Q: What does RPBE on r²SCAN geometries give for Zn_W in a-W36Si14N50 (mean of the per-site values) (remark: not checked against measurements; a learned potential made the glass; the glass settled further at some sites)?
A: The substitution energy (against bulk Zn and bulk W) is 0.11 eV.